Nb2S5 in Fdd2
functional: AM05
remark: doubtful: it includes the strain energy of another functional's geometry
ΔHf: -0.52 eV per atom

Cd2Zn4S5Se in R3m
functional: r²SCAN+D3(BJ)
ΔHf: -0.91 eV per atom

CdPbSe4Sn2 in C2/m
functional: r²SCAN
ΔHf: -0.53 eV per atom

MgPtIn in F-43m
functional: PET-OMat-S (machine-learned potential)
ΔHf: -0.60 eV per atom

I6Li2Zr in R-3
functional: LDA
ΔHf: -1.57 eV per atom

P2Pd2Ta in P-3m1
functional: HSE06
ΔHf: -0.59 eV per atom

As3BIn3Sb in Pmm2
functional: PET-MAD-S 1.6 (machine-learned potential)
ΔHf: -0.06 eV per atom

L10 PdPt
functional: r²SCAN
ΔHf: -0.04 eV per atom